Calculated properties

Within WC, Ni substituting for Ru in RuB2 [Pmmn] (1 in 8) (remark: doubtful: it includes the strain energy of another functional's geometry) is found to have a ΔE_sub of 1.40 eV.

A S substitutional on P (site 1 of 4) in rhombohedral Al₅P₄As [R3m, #160] (substitution level 1/12) was studied in revPBE (remark: doubtful: it includes the strain energy of another functional's geometry), where its ΔE_sub equals 0.67 eV.

Within PBE+D3(BJ), an As substitutional on S (site 5 of 8) in triclinic NbWMo₂S₈ [P1, #1] (substitution level 1/24) is found to have a ΔE_sub of 1.92 eV.

Within PET-MAD-S 1.6 (machine-learned potential), a Sc substitutional on Zr in tetragonal zirconium oxysulfide (substitution level 1/8) is found to have a ΔE_sub of 0.64 eV.

An Al substitutional on Ga in chalcopyrite silver gallium telluride (substitution level 1/8) was studied in GGA-PBEsol, where its ΔE_sub equals -0.27 eV.

Within GGA-PBEsol, a Mg substitutional on Na in cubic NaZnH₃ [Pm-3m, #221] (substitution level 1/8) is found to have a ΔE_sub of 0.54 eV.

Within r²SCAN, a Cd substitutional on Ga in rhombohedral Al₃GaO₆ [R3, #146] (substitution level 1/4) (remark: doubtful: it includes the strain energy of another functional's geometry) is found to have a ΔE_sub of 4.91 eV.

Within PET-OMAD-S (machine-learned potential), W substituting for Ti (11-fold site) in Ti2Pd3Si2 [R3m] (1 in 8) is found to have a ΔE_sub of 2.69 eV.

A S substitutional on C in trigonal HfZr₂CN₂ [P-3m1, #164] (substitution level 1/4) was studied in GGA-PBEsol, where its ΔE_sub equals 0.11 eV.

A Ga substitutional on Ge (next to 1 Ge and 3 Si) in trigonal SnGe₂Si₅ [P3m1, #156] (substitution level 1/8) was studied in PET-OMat-S (machine-learned potential), where its ΔE_sub equals 0.04 eV.

Within PET-OMat-S (machine-learned potential), an Ag substitutional on Au (6-fold site) in rhombohedral Cs₄Au₇Sn₂ [R-3m, #166] (substitution level 1/14) is found to have a ΔE_sub of 0.43 eV.

A N substitutional on C in rhombohedral ScTaC₂ [R-3m, #166] (substitution level 1/14) was studied in GGA-PBE (remark: doubtful: it includes the strain energy of another functional's geometry), where its ΔE_sub equals -2.17 eV.

Within MACE-MPA-0 (machine-learned potential), a Si substitutional on In (site 2 of 3) in orthorhombic In₅AlAs₄P₂ [Pmm2, #25] (substitution level 1/10) is found to have a ΔE_sub of 0.80 eV.

Within PET-OMAD-S (machine-learned potential), a Cd substitutional on Al (4-fold site) in rhombohedral PtCuAl₄ [R-3m, #166] (substitution level 1/16) is found to have a ΔE_sub of 1.17 eV.

Within PET-OMat-S (machine-learned potential), Mo substituting for Ti (site 2 of 2) in Ti2HfCN2 [Imm2] (1 in 10) is found to have a ΔE_sub of 2.37 eV.

Bi substituting for Pb (site 1 of 2) in Pb3CdSe4 [R-3m] (1 in 12) was studied in GGA-PBEsol (remark: doubtful), where its ΔE_sub equals 0.71 eV.